Computed values

Crystal & Space group & Case & Functional & Remark & Result \\
\hline
HfNb$_{2}$VC$_{4}$ & I4/mmm, #139 & (100) surface, 11.1 Å film & MACE-MPA-0 (machine-learned potential) & - & specific surface energy 1.64 J/m^2 \\
FeAl & Pm-3m & Nb substituting for Fe, 1 in 16 & r²SCAN & doubtful & average DOS within approximately ±0.4 eV of the Fermi level 0.497 states/eV per atom; spin polarisation near the Fermi level -53.02 %; M$_{tot}$ per cell 20.52 μB; max. atomic spin moment m$_{s}$ 2.500 μB \\